Calculated properties

bare hexagonal La2O3(0001), etch step SOCl2(g) → Cl (on 2 La) + SOCl (on 1 La and 1 O), with the surface's La-O formed (SOCl2 breaking its S-Cl bond), 1.20 nm² cell by r2SCAN+rVV10 (remark: not checked against measurements; a barrierless path may exist; the path starts from an adduct; the saddle covers only a later part of the step) -> activation energy from the adsorbed state 0.04 eV, barrier height relative to the separated reactants -0.93 eV